First-principles data

Q: What does rVV10 give for I6 In2 Zr1 in R-3?
A: The lowest zone-center optical phonon frequency (negative if imaginary) is 19.55 cm⁻¹.

Q: What does MACE-MPA-0+D3(BJ) (machine-learned potential) give for LiNbIrAl in F-43m?
A: The lowest zone-center optical phonon frequency (negative if imaginary) is 169.8 cm⁻¹.

Q: What does MEAM (force field) give for Cu5 Pt7 in C2/m?
A: The lowest zone-center optical phonon frequency (negative if imaginary) is 52.33 cm⁻¹.

Q: What does PET-OMAD-S (machine-learned potential) give for B1 Br1 Cl4 Sc4 in C2/m?
A: The lowest zone-center optical phonon frequency (negative if imaginary) is 64.08 cm⁻¹.

Q: What does DFT-PBEsol give for Li1 Na2 P1 Se4 in I-4?
A: The lowest zone-center optical phonon frequency (negative if imaginary) is 34.84 cm⁻¹.

Task: estimate the DFT-PBEsol result for Au2 Ca4 Ge1 in R-3m.
Answer: lowest zone-center optical phonon frequency (negative if imaginary) 49.25 cm⁻¹

Task: estimate the DFT-PBEsol result for Ir5 Ta1 in Cmmm.
Answer: lowest zone-center optical phonon frequency (negative if imaginary) 120.4 cm⁻¹

Q: What does PET-MAD-S 1.6 (machine-learned potential) give for GaAl4P2As3 in I-4m2?
A: The lowest zone-center optical phonon frequency (negative if imaginary) is 75.77 cm⁻¹.

Task: estimate the MACE-MPA-0 (machine-learned potential) result for Mo3 W5 in R32.
Answer: lowest zone-center optical phonon frequency (negative if imaginary) 78.10 cm⁻¹

Q: What does MACE-MPA-0 (machine-learned potential) give for Bi1 Ru1 Sb1 in P2_1/c?
A: The lowest zone-center optical phonon frequency (negative if imaginary) is 51.96 cm⁻¹.

Task: estimate the PET-OMat-S (machine-learned potential) result for C2 Ta3 in R-3c.
Answer: lowest zone-center optical phonon frequency (negative if imaginary) 117.2 cm⁻¹

Task: estimate the EAM (force field) result for TiNi4Cu3 in I4/mmm.
Answer: lowest zone-center optical phonon frequency (negative if imaginary) 136.8 cm⁻¹